Q: What does DFT-PBEsol give for MnNb<sub>15</sub>O<sub>11</sub> [P4/mmm]?
A: The atomic volume is 13.2 Å^3/atom.